Simulation summary

When the (100) surface of ScCoNiGe2 (I-4m2) (5.7 Å film) is calculated with PBEsol, the density of states within about 0.2 eV of the Fermi level is 0.778 states/eV per atom and the largest spin moment on one atom is 0.000 μB.
When a neutral Sr interstitial in RaSr3S4 (Cmmm) (32-atom cell) is calculated with PBEsol, the theoretical widest gap near the Fermi level is 2.192 eV and the theoretical gap between filled and empty levels is 0.000 eV.
When a Hf₆Si₂P(101̄0) slab (#189) (12.4 Å thin film) is calculated with SOGGA, the work function is 3.90 eV.
We ran r2SCAN on a Sc₅ZrP₆(010) slab (#12) (11.1 Å thin film) and found that its surface energy is 1.62 J/m².
When a Fe₂Ni₅(112̄0) slab (#166) (6.1 Å thin film) is calculated with r2SCAN, the work function is 4.18 eV.
When TiV₃S₈ (#71) is calculated with LDA, the density of states within about 0.4 eV of the Fermi level is 0.699 states/eV per atom.
When a copper-on-manganese substitution (Cu_Mn) in CsLiMnTe₂ (#119) (on 1 of 5 sublattice sites) is calculated with PBEsol+DMFT (remark: not the ground state), the largest lasting moment of a d shell in the paramagnet is 4.761 μB and the largest instantaneous moment of a d shell is 4.788 μB.
When CdHg₅Te₆ (#157) is calculated with vdW-DF-cx (remark: doubtful: it includes the strain energy of another functional's geometry), the energy of formation is -0.15 eV per atom.
We ran HSE06 on Hg₂Mg₂Zn₂SSe₅ (#8) and found that its theoretical band gap is 1.74 eV.
We ran rVV10 on an antimony-on-sulfur substitution (Sb_S) (next to 3 Mo) in WMoSTe₃ (#156) (on 1 of 6 sublattice sites) and found that its substitution energy is 1.71 eV.
When a copper-on-magnesium substitution (Cu_Mg) (14-fold site) in Mg₈YZn₄ (#139) (on 1 of 32 sublattice sites) is calculated with PBEsol, the density of states within about 0.4 eV of the Fermi level is 0.351 states/eV per atom.
When a neutral Ge vacancy (site 2 of 3) in SnGe3SeTe3 (R3m) (32-atom cell, from the pure elements) is calculated with r2SCAN, the defect formation energy is -0.18 eV.
When an alpha-Sr₂CrO₄(001) slab (18.8 Å thin film) is calculated with r2SCAN, the surface energy is 0.70 J/m².
When a neutral platinum vacancy (V_Pt) (next to 6 Mg and 6 Pt) in MgPt₂ (#141) (supercell size: 24 atoms, chemical potential limit: Mg-rich) is calculated with r2SCAN+SOC (remark: doubtful: it includes the strain energy of another functional's geometry), the defect formation energy is 1.10 eV.
When Y₄InSnC₂ (#187) is calculated with r2SCAN, the density of states within about 0.4 eV of the Fermi level is 0.457 states/eV per atom.
When GaSnBi (I4mm) is calculated with PBEsol, the density of states within about 0.2 eV of the Fermi level is 0.509 states/eV per atom and the mean Fermi velocity is 11.37 10⁵ m/s.
We ran HSE06 on NbSi₄C₅ (#156) and found that its density of states within about 0.4 eV of the Fermi level is 0.173 states/eV per atom.
When NiAg2Cu4 (R3m) is calculated with r2SCAN, the lattice constant a is 2.666 Å, the lattice constant c is 44.67 Å, the density is 9.576 g/cm³, the mean distance to the nearest neighbour is 2.540 Å and the shortest distance between two atoms is 2.463 Å.
We ran PBEsol on a neutral aluminum vacancy (V_Al) (site 1 of 2) in RuRh₂NiAl₄ (#38) (relative to the pure elements, supercell of 32 atoms) and found that its defect formation energy is 2.86 eV.
We ran PBEsol on Nb₁₄WPt (#65) and found that its density of states within about 0.4 eV of the Fermi level is 1.010 states/eV per atom.
We ran r2SCAN+D4+SOC on Au₄Ag₂Li₂Cd (#12) (remark: doubtful: it includes the strain energy of another functional's geometry) and found that its energy of mixing from Au4Ag2Li3 and Au4Ag2Cd3 in the C2/m structure is -11.57 meV/atom.
We ran r2SCAN on AgIBr2 (C2/m) and found that its volume is 31.8 Å³ per atom.
When a lithium-on-germanium substitution (Li_Ge) (site 1 of 2) in germanium disulfide (GeS₂) (#43) (on 1 of 12 sublattice sites) is calculated with N12 (remark: doubtful: it includes the strain energy of another functional's geometry), the substitution energy is 2.08 eV.
When the (100) surface of CuGaAl (P4/nmm) (10.2 Å film) is calculated with HSE06 (remark: doubtful: it includes the strain energy of another functional's geometry), the surface energy is 1.13 J/m².